Calculated properties

Task: estimate the r2SCAN on HSE06 geometries result for a vanadium-on-titanium substitution in anatase TiO<sub>2</sub> (charge +2, spin 1/2, about C1 symmetry, nucleus: V with 6 O at 1.69 to 2.09 Å, part of the defect, 2.09 Å from the atom with the most spin) (remark: transition-metal guests' couplings missed their lab check; a lower, rearranged state exists).
Answer: isotropic ⁵¹V hyperfine coupling constant -16.2 MHz and b(⁵¹V) (A<sub>∥</sub> = a + 2b) 1.46 MHz

Task: estimate the PBEsol on HSE06 geometries result for vanadium (V, which isn't a vacancy) on Si's site next to a vacancy of C in 4H-SiC (P63mc) (4H polytype, charge 0, spin 1/2, on the hexagonal site of C and the hexagonal site of Si, about Cs symmetry, nucleus: V with 3 C at 2.05 Å, part of the defect and with the most spin) (remark: transition-metal guests' couplings missed their lab check; the orbital term is left out, and may be large).
Answer: isotropic ⁵¹V hyperfine coupling constant -50.1 MHz and b(⁵¹V) (A<sub>∥</sub> = a + 2b) -50.8 MHz